Simulation summary

a mean-field microkinetic model on optB88-vdW//rev-vdW-DF2 (worse than guessing on published processes) run on thermal ALD of NbSi2 on Si-terminated NbSi2(10-12) from NbI5, then SiH4, doses: 10 Pa for 2 s then 100 Pa for 10 s, with 5 s purges (remark: this model missed its lab check; saturation is unsure, as dense layers rebuild the surface; etching; that may be false, as this functional puts deposition too far uphill; the amount may depend on the film's assumed reach; the outcome rests on a by-product's vapour pressure, which is very unsure) finished: net per-cycle Nb growth at 200 °C = -5.0 atoms/nm², net per-cycle Si growth at 200 °C = -10 atoms/nm²